DFT results

With r2SCAN+rVV10, we obtain for GeSe(001) covered by AlInP2(001) [zincblende (100)] a work of separation of 0.78 J/m², a shortest distance across of 2.31 Å and an interface dipole of -0.17 eV.

With r2SCAN with HSE06 band edges, we obtain for a Cr3Ge/Ge(110) Schottky junction an electron barrier of 0.53 eV and a hole barrier of 0.12 eV.

With hybrid DFT (HSE06), we obtain for Sn in place of Si at the interface of TiSi(111) on Si(001) (1.12×10¹⁴ per cm²) (remark: an idealized interface; the same calculation in r2SCAN failed its lab check) an electron barrier of 0.51 eV and a hole barrier of 0.64 eV.

With r2SCAN+rVV10 with HSE06 band edges, we obtain for Y2SiO5(10-1) covered by LaS(100) (remark: this method failed a lab check: a barrier's change between two metals on one substrate) an electron barrier of 1.17 eV and a hole barrier of 5.39 eV.